## hexagonal GaN, nearest-neighbor F_i–Ca_Ga pair, charge -2, Cs symmetry, local vibrational mode: the 3rd highest of 8 found about its light atoms, mostly of atoms other than the defect's F
HSE06 at r²SCAN's lattice results
remark: further local modes may be missing
wave number within the harmonic approximation: 788 1/cm